Crystal, System, Method, Remark, Result
hydroxyl-covered monoclinic HfO₂(1̄11) with OH densities of 2.3 nm⁻² (terminal) and 2.3 nm⁻² (bridging), "N atom (in C6H18N3Zr; bonded to 2 C and Zr, and to Hf of the surface; one of 2 alike) of reacted Zr(NMe2)4 (split into C6H18N3Zr (on Hf and O) and C2H7N (with H from the slab, with no bond to the surface)), surface coverage 0.76 nm⁻²", r2SCAN+rVV10, other products may be lower, bond length N-C 1.47 Å; bond length N-Zr 2.19 Å; bond length N-Hf (to the surface) 2.35 Å; height above the adsorbate-free surface's top heavy atom 0.6 Å
am-SiO₂ with a surface OH concentration of 4.1 per nm², "N atom (in C4H13N2Si; bonded to 2 C and Si) of the adsorbed product of the step O-H* + SiH(NMe2)3 → O-SiH(NMe2)2* + HNMe2, surface coverage 0.69 nm⁻²", r2SCAN+rVV10, "one small patch, and a learned potential made the glass; the surface is metastable, as it has a lower form; the product may have lower forms", bond length N-C 1.45 Å; bond length N-Si 1.69 Å; height above the adsorbate-free surface's top heavy atom 0.7 Å
"bare, unpassivated (0001) surface of the α polymorph of Al₂O₃", "N atom (bonded to 3 C, and to Al of the surface) of intact adsorbed NMe3, surface coverage 0.73 nm⁻²", r2SCAN+rVV10, -, bond length N-C 1.48 Å; bond length N-Al (to the surface) 1.97 Å; height above the adsorbate-free surface's top heavy atom 2.3 Å